Simulation summary

ordered Hf<sub>1.5</sub>Zr<sub>0.5</sub>Cu (space group #99) / DFT (r2SCAN) / unscreened plasma energy of free electrons 3.43 eV / least unscreened plasma energy over polarisations 2.76 eV / lowest plasmon 15.66 eV / sunlight absorbed by an opaque piece 42 % / daylight through a 10 nm film 22 % / width of hyperbolic range 0.00 eV
Co<sub>4</sub>LaSi<sub>4</sub> (space group #87) / DFT (r2SCAN) / electrons per atom (filled shells, La 5d) 2.4 / band centre from the Fermi level (filled shells, La 5d) -3.13 eV / electrons per atom (filled shells, La 4f) 0.2 / band centre from the Fermi level (filled shells, La 4f) -2.04 eV / electrons per atom (filled shells, Co 3d) 8.0 / band centre from the Fermi level (filled shells, Co 3d) -2.47 eV
ordered Ba<sub>0.5</sub>Ca<sub>0.5</sub>Cu (space group #38) / DFT (r2SCAN) / mean Bader charge (Ba) 1.04 e / mean Bader charge (Ca) 1.24 e / mean Bader charge (Cu) -1.14 e
MnCsPO<sub>4</sub> (space group #33) / r²SCAN+U / electron density of states mass 0.48 m_e / effective density of conduction states at 300 K 8.3e+18 per cm³ / distance to the next conduction band of its spin 1.15 eV / hole mass 8.4 m_e / hole density of states mass 8.9 m_e / effective density of valence states at 300 K 6.6e+20 per cm³